| Compound | Space group | Case | Functional | Result |
|---|---|---|---|---|
| hexagonal magnesium boron nitride | - | - | r2SCANh | calculated largest energy gap near the Fermi level 2.510 eV; calculated highest occupied to lowest unoccupied eigenvalue gap 2.510 eV |
| (110)-oriented MgNi2Al surface | Fm-3m, cubic | d_slab = 4.1 Å | HSE06 | E_vac − EF 3.81 eV |